Simulation summary

monoclinic Mn-Fe-Co compound MnFeCo<sub>2</sub> (P2/m, #10)
functional: DFT (PBEsol)
shortest Fe–neighbor distance in the first coordination shell: 2.405 Å
distance from iron to the furthest atom in its first coordination sphere: 2.430 Å

ordered FeS<sub>0.5</sub>Se<sub>0.5</sub>, isolated sheet, +3% uniaxial strain along the shortest lattice vector
functional: DFT (PBEsol)
remark: doubtful
shortest Fe–neighbor distance in the first coordination shell: 2.126 Å

monoclinic Fe<sub>3</sub>P<sub>2</sub>O<sub>10</sub> (C2/m, #12)
functional: DFT (PBE)
shortest Fe–neighbor distance in the first coordination shell: 1.864 Å
distance from iron to the furthest atom in its first coordination sphere: 2.111 Å

monoclinic MnFe<sub>3</sub>B<sub>4</sub> (manganese iron boride) (Pm, #6)
functional: DFT (PBEsol)
shortest Fe–neighbor distance in the first coordination shell: 2.121 Å
distance from iron to the furthest atom in its first coordination sphere: 2.162 Å

monoclinic Mn-Fe compound MnFe<sub>7</sub> (P2/m, #10)
functional: DFT (PBE)
shortest Fe–neighbor distance in the first coordination shell: 2.431 Å
distance from iron to the furthest atom in its first coordination sphere: 2.479 Å

monoclinic RuFeTe₄ (No. 10)
functional: DFT-LDA
shortest Fe–neighbor distance in the first coordination shell: 2.496 Å
distance from iron to the furthest atom in its first coordination sphere: 2.532 Å